Calculated properties

Within r2SCAN meta-GGA, hafnium titanium molybdenum carbide (Hf2TiMoC4) (#12) is found to have a density of states within about 0.2 eV of the Fermi level of 0.325 states/eV per atom.